DFT results

| Compound | Symmetry | Case | Method | Remark | Defect formation energy [eV] |
|---|---|---|---|---|---|
| Cl6K2MnNa | I4/m | neutral point defect K_i, 30-atom cell, from the pure elements | PET-OMat-S (machine-learned potential) | - | -1.84 |
| S3Se3Sn2Ta | P3m1 | neutral point defect S_Se (site 1 of 3), 36-atom cell, from the pure elements | LDA | doubtful: it includes the strain energy of another functional's geometry | -0.35 |
| CSi3Sn2 | Cm | neutral point defect V_Si (site 3 of 3), 36-atom cell, from the pure elements | MS-B86bl | doubtful: it includes the strain energy of another functional's geometry | 2.93 |
| In3SbSe2 | I4/mmm | neutral point defect V_Sb, 30-atom cell, from the pure elements | LDA | doubtful: it includes the strain energy of another functional's geometry | 1.29 |
| Au4Ca3In2Zn2 | P-3m1 | neutral point defect Au_i, 33-atom cell, from the pure elements | HSE06 | doubtful: it includes the strain energy of another functional's geometry | -0.18 |
| CoIrLaSi2 | I-4m2 | neutral point defect V_Si, 25-atom cell, from the pure elements | HSE06 | doubtful: it includes the strain energy of another functional's geometry | 3.94 |
| Nb2TaZr | P4/mmm | neutral point defect Zr_Ta, 32-atom cell, from the pure elements | PBEsol | - | 0.28 |
| Cr2Pd9Sc | P4/mmm | neutral point defect Pd_Sc, 48-atom cell, from the pure elements | PET-OMat-S (machine-learned potential) | not the ground state | 3.29 |